At the r²SCAN-D4//ωB97X-D3(BJ) level, the reactant complex of the gas-phase reaction MoH2Cp2 + B(OH)(OSiH3)2 → MoH(OB(OSiH3)2)Cp2 + H2 (singlet; second reactant: a molecular model of boron's hydroxyl; surface modeled: silica) (remark: not checked against measurements) shows a relative enthalpy ΔH at 298 K (isolated reactants taken as zero) of -36.8 kJ mol⁻¹.
At the rev-vdW-DF2 level, an ordered monolayer of the thiol C4H10S (R-SH → RS* + ½ H2, R = butyl) on bare Cu(111) substrate (coverage 3.64 molecules nm⁻², 1 per surface cell) (remark: this kind of calculation missed its lab check; without the metal adatoms that real thiolates bind) shows a monolayer thickness (top atom of the uncoated surface to top atom of the molecules, excluding H) of 5.0 Å.
According to DFT-PBEsol, Ag on Mo's site at the 1/2⟨111⟩ edge dislocation in Mo (space group Im-3m) (Burgers vector 1/2⟨111⟩, line along ⟨112⟩, glide plane (110), one defect per 7.7 Å of line) has an Ag nearest-neighbour distance at the dislocation core of 2.72 Å, a q_Löwdin(Ag) at the dislocation core of 0.50 e, a lowest-energy site to core center distance of 1.8 Å and an excess Voronoi volume of the lowest-energy site, evaluated in the undecorated dislocation core of 15.5 %.
According to r²SCAN-D4//ωB97X-D3(BJ), the reaction HfBr4(g) + e⁻ → HfBr3⁺(g) + Br⁻(g) + e⁻ (remark: not checked against measurements) has a 0 K thermochemical threshold energy of 8.81 eV.
According to transition-state theory on PBE0-D3(BJ), the gas-phase reaction SiMe3(NHSiMe3) + HF → SiMe2F(NHSiMe3) + CH4 (remark: not checked against measurements; the barrier from the reactants' complex may be much higher) has a log10 k_eff (s⁻¹) per molecule at 100 Pa co-reactant pressure and 200 °C of -11.3, a log10 k_eff (s⁻¹) per molecule at 100 Pa co-reactant pressure and 300 °C of -8.9 and a log10 k_eff (s⁻¹) per molecule at 100 Pa co-reactant pressure and 400 °C of -7.3.
According to DFT-r2SCAN, Yb-doped tetragonal (P42/nmc) Hf0.5Zr0.5O2 with Yb on 6.25% of cation sites and compensating vacancies on 1.56% of O sites (unstressed, disorder represented by a single Hf15Zr15Yb2O63 quasirandom cell) (remark: not checked against measurements; 4f levels left out) has a computed bandgap energy (counting any defect levels) of 4.67 eV.
According to PBEsol on r²SCAN+rVV10 geometries, anatase-phase TiO2 in which 1 Mg and 2 Ta replace Ti atoms in a cell of 16 formula units (lowest in energy of the arrangements tried, relaxed to σij = 0, P-4m2 space group, indexed on the ideal anatase cell with a ≤ b) (remark: not checked against measurements) has an average BEC of Ti along a of 6.54 e, an average Born effective charge of Ti along the b axis of 6.54 e, a Born effective charge along c averaged over all Ti ions of 5.46 e, an average BEC of Mg along a of 2.37 e, an average Born effective charge of Mg along the b axis of 2.37 e and a Born effective charge along c averaged over all Mg ions of 2.51 e.
According to DFT-r2SCAN, an In atom (bonded to 6 O at 2.09 to 2.43 Å) in amorphous oxide with a metal composition of In:Ga:Zn = 10:1:1 (quenched, defect-free, sample ID 2) (remark: such values missed their lab check, which had only other elements; a learned potential made the glass) has an indium-115 quadrupolar coupling C_Q of 190 MHz and a η (EFG) of 0.51.